orthorhombic Mo3Nb2Ti(010) surface (Cmm2), 11.3 Å thin film by HSE03 → calculated band gap E_g 0.00 eV
cubic AlCuNiTi (F-43m) by WC → N(E) within ~0.4 eV of E_F 0.527 states/eV per atom
Cu6InGa (P-6m2), neutral In-on-Cu antisite (site 1 of 2), 24-atom cell, from the pure elements by r²SCAN → defect formation energy 0.91 eV
ferroelectric LiNbO3 (R3c), Gd_Nb center, sublattice concentration 1/8 by r²SCAN → total spin moment per cell 5 Bohr magnetons, maximum site-projected spin moment 6.691 Bohr magnetons
trigonal Mo2S3Se5Ta2 (P3m1), neutral V_Ta center (next to 3 S and 3 Se), 36-atom supercell, elemental reference states by r2SCAN+rVV10 → defect formation energy 4.28 eV
CaZnP (C2/m), (001) surface, 6.3 Å film by PBEsol+D3(BJ) → electron affinity 2.21 eV
hexagonal AlCCrTa (P6_3mc) by PBEsol+DMFT → maximum dynamically screened moment of a d shell in the paramagnetic state 0.369 Bohr magnetons, maximum short-time (τ = 0) d-shell moment 1.974 Bohr magnetons, QP mass enhancement 1.239
trigonal Au3In4Sb2 (P3m1), neutral V_Au center (next to 7 In and 1 Sb), 36-atom supercell, elemental reference states by r2SCAN+D4 (remark: doubtful: it includes the strain energy of another functional's geometry) → defect formation energy 0.99 eV
rhombohedral AlAsGa7Sb7 (R3m), neutral V_Sb center (site 2 of 7), 48-atom supercell, elemental reference states by vdW-DF3-opt2 (remark: doubtful: it includes the strain energy of another functional's geometry) → defect formation energy 2.07 eV
tetragonal Ag3GaPd12 (P4/mmm), Cu_Ag center (site 1 of 2), sublattice concentration 1/6 by GGA-PBEsol → N(E) within ~0.4 eV of E_F 0.936 states/eV per atom
monoclinic Cu2GaLa2 (C2/m), neutral Ga_Cu center, supercell of 35 atoms by r²SCAN → average outward relaxation of the first-neighbor shell around the defect 0.029 Å, maximum host-atom displacement Δr_max 0.098 Å
Ni3AuSn6 (R-3m), (11-20) surface, 6.4 Å film by r2SCAN+rVV10 → surface energy per unit area 1.06 J/m2
orthorhombic CdHg2Se5Zn2 (Imm2) by PET-MAD-S 1.6 (machine-learned potential) → mean atomic volume 26.6 Å^3/atom
monoclinic HfNi2Ti (P2_1/m) by r²SCAN → ΔE_f -0.45 eV per atom
cubic Mn4TaZn (F-43m), neutral Zn_Ta center, supercell of 24 atoms by GGA-PBEsol → spin polarization ratio near the Fermi energy 13.46 %
hexagonal Sb2Ti6V (P-62m), Pb_Sb center, sublattice concentration 1/6 by PET-OMAD-S (machine-learned potential) → ΔE_sub 1.33 eV
CaCdI4 (C2/m) by GW (G0W0@r2SCAN) → calculated smallest direct gap 4.203 eV
tetragonal Bi2SnY4 (I-42d), Al_Sn center, sublattice concentration 1/4 by r²SCAN → ΔE_sub 1.14 eV
ScNbC2 (P63/mmc) by r²SCAN → unit cell dimension a 3.228 Å, c 10.44 Å, theoretical density 5.708 g/cc, average nearest-neighbour interatomic distance 2.256 Å, closest atom–atom distance 2.237 Å
tetragonal Ag3Pd12V (P4/mmm), neutral v_Ag center (site 2 of 2), supercell of 32 atoms by r²SCAN → N(E) within ~0.4 eV of E_F 0.969 states/eV per atom
hexagonal BaIn6Pt4 (P-6m2), Al_In center (12-fold site), sublattice concentration 1/18 by optB88-vdW → N(E) within ~0.4 eV of E_F 0.359 states/eV per atom
paramelaconite (Cu4O3), C_O center (site 1 of 2), sublattice concentration 1/12 by HSE06 (remark: doubtful: it includes the strain energy of another functional's geometry) → ΔE_sub 6.44 eV
Au2GeSb (Pmmn), (100) surface, 12.5 Å film by rev-vdW-DF2 → N(E) within ~0.2 eV of E_F 0.440 states/eV per atom
NaAlF4 (Cmcm), (110) surface, 7.1 Å film by GGA-PBEsol → surface energy per unit area 0.52 J/m2